Calculated properties

compound	symmetry	theory	Si–neighbour distance averaged over the 6 closest atoms [angstrom]	Sn–neighbour distance averaged over the 6 closest atoms [angstrom]
Sc6Sn2SiTe3	C2/m, No. 12	r2SCAN	2.749	2.884